Simulation summary

Calculations on the band of the antisymmetric Si-N stretch of N bonded to Hf and two Si (one mode per cell) at the reacting site before the step N-HfCl3* + NH3 → N-HfCl2(NH2)* + HCl (earlier: HfCl4 binds at N-H and loses Cl as HCl) on β-Si3N4(0001) with 6.0 NH2 and 6.0 NH per nm² (1.5 nm² cell) with r2SCAN+rVV10 yield an average length of the bonds undergoing the stretching vibration of 1.704 Å, a bond-parallel Cartesian force constant k_∥ between the two bonded atoms of 19.1 eV/Å² and a share of the assigned vibration in the band of 66 %.